DFT results

The (100) surface of MgLaPdSi2 in I-4m2 (8.3 Å film) was studied in TASK, where its E$_{vac}$ − E$_F$ equals 3.34 eV.

Sc3Au3ZnSn2 in Amm2 was studied in PET-MAD-S 1.6 (machine-learned potential), where its Voigt–Reuss–Hill shear modulus equals 25.15 GPa, its E$_{Hill}$ equals 69.15 GPa, its maximum phonon frequency at Γ (simulation cell) equals 219.3 1/cm, its isotropic Poisson ratio (VRH) equals 0.375, its longitudinal wave speed c$_L$ in a polycrystal equals 3.628 km s⁻¹ and its aggregate shear-wave velocity V$_S$ equals 1.624 km s⁻¹.

Within TM, rhombohedral BiMg$_5$ in R32, rhombohedral is found to have a density of states N(E) averaged over approximately E$_F$ ± 0.2 eV of 0.480 states/eV per atom.

Within LDA, the tetragonal AsBBaIr$_2$ (1 0 0) surface in I4mm, tetragonal (6.0 Å film) (remark: doubtful) is found to have a density of states N(E) averaged over approximately E$_F$ ± 0.2 eV of 0.453 states/eV per atom.

Within HSE06, the (010) surface of Fe2Pt2PdNi in Cm (5.7 Å film) is found to have a magnetic moment of 1.47 Bohr magnetons per atom.

A neutral potassium interstitial in cubic BaKO$_6$Ta$_2$ in Fm$\bar{3}$m, cubic (30-atom cell) was studied in PBEsol, where its density of states N(E) averaged over approximately E$_F$ ± 0.4 eV equals 0.181 states/eV per atom.

CdIn2GeAs4 in I-42m was studied in HSE06, where its calculated minimum direct band gap equals 0.403 eV.

Within MACE-MPA-0 (machine-learned potential), the (100) surface of Co4Pt3 in I4/mmm (5.3 Å film) (remark: doubtful: the cells may differ in a second way, such as a distortion that only some of them made, so their differences needn't come from the stated change) is found to have an E$_{surf}$ of 1.90 J/m².

Within AM05, a neutral V vacancy in VTa2NbC4 in R3m (32-atom cell, from the pure elements) (remark: doubtful: it includes the strain energy of another functional's geometry) is found to have a formation energy E$_f$ of 5.02 eV.

Ca3Ni7Si2 in R-3m was studied in MACE-MPA-0 (machine-learned potential), where its B$_0$ equals 88 GPa.

An indium-for-magnesium substitution (14-fold site) in tetragonal Ca$_2$Mg$_3$Y in P4/mmm, tetragonal (1 in 12) was studied in r²SCAN, where its lattice constant a equals 3.855 Å, its length of lattice vector c equals 12.02 Å, its average distance from the dopant site to its 14 nearest neighbors equals 3.571 Å and its lattice volume change on a per-atom basis equals -1.026 %.

Within HSE06, the monoclinic CoS$_4$Zr$_2$ (0 1 0) surface in Cm, monoclinic (7.2 Å film) is found to have an ionization potential (IP) of 4.72 eV.